Computed values

Crystal  Space group  System  Theory  Remark  D(E) averaged from about 0.2 eV below to about 0.2 eV above E<sub>F</sub> [states/eV per atom]
Al<sub>5</sub>Mg  -  slab cut parallel to the (010) plane, about 7 Å thick ({110} on the underlying cubic axes), with Si for the outermost Al  DFT-PBEsol  -  0.361
BVCGe  R3m  sheet, 4 layers  PBE+D3(BJ)  -  0.525
AsFe<sub>2</sub>LaN  Cmcm  (100) face, 3.8 Å film  DFT-PBEsol  doubtful  0.769
rock-salt NbC  Fm-3m  (001) surface, 13.4 Å film  DFT (LDA)  -  0.348
Mo<sub>3</sub>Nb<sub>2</sub>  C2/m  (100) face, 13.0 Å film  r²SCAN+rVV10  -  0.712
Au<sub>3</sub>Zn  Pm-3m  (111) face, 9.3 Å film  DFT-PBEsol  doubtful: the k-mesh, or the interpolation on it, may be too coarse  0.228
hcp Hf  P63/mmc  (10-10) surface, 5.5 Å film  DFT-PBEsol  -  1.446
Ni<sub>3</sub>Sn<sub>4</sub>  C2/m  (110) face, 7.7 Å film  DFT (r2SCAN)  -  0.635